DFT results

| Crystal | Space group | Theory | Remark | CBM effective mass [m0] |
|---|---|---|---|---|
| HfO6Pb2Ti | P4/mmm | revPBE | doubtful | 0.80 |